Simulation summary

Ta2Mo3 (space group P4/mmm), Nb substituting for Mo (site 2 of 4), 8.33% Nb / HISS / density of states within about 0.4 eV of the Fermi energy 0.575 states/eV per atom
ZrTi3Se8, neutral Zr-on-Ti antisite in a sheet, 36-atom cell / SCAN+rVV10 / E_vac − E_VBM 5.49 eV
Sn3Br2I4 (space group P-3m1), In dopant on a Sn site (next to 3 Br and 3 I), 1 in every 12 substituted / r2SCAN+rVV10 / substitution energy 0.23 eV
HfZr2Rh2NiAl3 (space group Amm2) / MACE-MPA-0 (machine-learned potential) / mean atomic volume 16.7 A^3/atom